Simulation summary

diamond cubic Si [Fd-3m], Ir on Si's site, charge 0, spin 1/2, about C3v symmetry, nucleus: Si with 1 Ir at 2.34 Å and 3 Si at 2.35 Å, 2.34 Å from the atom with the most spin by r²SCAN on HSE06 geometries (remark: the isotropic part lacks core polarization) => ²⁹Si isotropic hyperfine coupling constant -60.3 MHz, axial component b of the ²⁹Si hyperfine tensor (A∥ = a + 2b) -21.2 MHz